Simulation summary

hexagonal Cl1 In1 K6 Te4 [P63mc, No. 186], substitutional Sb impurity at the Te site (SbTe) (4-fold site), 1 out of 8 by MS0 => net μ_spin per cell 1 μ_B, max. atomic spin moment m_s 0.270 μ_B
triclinic Al1 Lu1 Nb2 O8 [P1, No. 1], neutral Nb vacancy (VNb) (5-fold site), 36-atom simulation cell by DFT (PBEsol) (remark: doubtful: it relaxed to a cell whose proportions differ from the given one's by over 8%) => net μ_spin per cell 5 μ_B, max. atomic spin moment m_s 1.175 μ_B
LiLa2FeO6 [R-3], V substituting for Fe, 1 in 4 by DFT (PBEsol) (remark: not the ground state) => net μ_spin per cell 9 μ_B, max. atomic spin moment m_s 2.230 μ_B
rhombohedral F6 Mn1 Sr1 [R-3m, No. 166], substitutional Cl impurity at the F site (ClF), 1 out of 24 by DFT (r2SCAN) => net μ_spin per cell 12 μ_B, max. atomic spin moment m_s 2.580 μ_B
orthorhombic In2 Mo1 O8 Sn1 [Cmmm, No. 65], neutral In vacancy (VIn), 24-atom simulation cell by DFT (r2SCAN) => net μ_spin per cell 3 μ_B, max. atomic spin moment m_s 0.636 μ_B
trigonal ordered In0.375Ga0.125Al0.5P [P3m1, No. 156], substitutional Ge impurity at the Al site (GeAl) (site 2 of 4), 1 out of 12 by optB88-vdW (remark: doubtful) => net μ_spin per cell 0.221 μ_B, max. atomic spin moment m_s 0.037 μ_B
21R-silicon carbide, substitutional Se impurity at the Si site (SeSi) (site 1 of 7), x_Se = 14.3% by optB88-vdW (remark: doubtful: the moment doesn't fit the electron count, so bands are partly filled on this k-mesh) => net μ_spin per cell 0.808 μ_B, max. atomic spin moment m_s 0.281 μ_B
orthorhombic magnesium germanium nitride, substitutional Ga impurity at the Ge site (GaGe), 1 out of 8 by rev-vdW-DF2 (remark: doubtful: the moment doesn't fit the electron count, so bands are partly filled on this k-mesh) => net μ_spin per cell 0.820 μ_B, max. atomic spin moment m_s 0.125 μ_B
trigonal Mn1 Te6 Ti2 [P-3m1, No. 164], neutral Te vacancy (VTe) (site 1 of 3), 36-atom simulation cell by hybrid DFT (HSE06) => net μ_spin per cell 14.88 μ_B, max. atomic spin moment m_s 4.108 μ_B
tetragonal magnesium boron nitride [P4/mmm, No. 123], neutral interstitial B (B_i), 56-atom simulation cell by DFT (r2SCAN) => net μ_spin per cell 1 μ_B, max. atomic spin moment m_s 0.065 μ_B
orthorhombic barium zincate [Cmcm, No. 63], neutral Ba vacancy (VBa), 32-atom simulation cell by PBEsol+D3(BJ) (remark: doubtful) => net μ_spin per cell 0.450 μ_B, max. atomic spin moment m_s 0.076 μ_B
rhombohedral Al4 Co1 Ir2 Rh1 [R-3m, No. 166], substitutional Ge impurity at the Al site (GeAl) (next to 6 Al, 3 Co, 4 Ir and 1 Rh), 1 out of 16 by DFT (PBEsol) (remark: doubtful) => net μ_spin per cell 1.105 μ_B
hexagonal Mo3 Ni2 O8 [P63mc, No. 186], substitutional Zn impurity at the Ni site (ZnNi) (6-fold site), 1 out of 4 by r²SCAN+rVV10 => net μ_spin per cell 6 μ_B, max. atomic spin moment m_s 1.653 μ_B
KBH4 [P42/nmc], Zn substituting for B, 1 in 8 by DFT (PBEsol) => net μ_spin per cell 1 μ_B, max. atomic spin moment m_s 0.110 μ_B
monoclinic H6NC2OCl [P21/m, No. 11], substitutional As impurity at the C site (AsC) (next to 3 H), 1 out of 8 by TASK => net μ_spin per cell 0.995 μ_B, max. atomic spin moment m_s 0.304 μ_B
layered lithium chromium oxide, substitutional N impurity at the O site (NO), 1 out of 14 by DFT (r2SCAN) (remark: not the ground state) => net μ_spin per cell 20 μ_B, max. atomic spin moment m_s 2.860 μ_B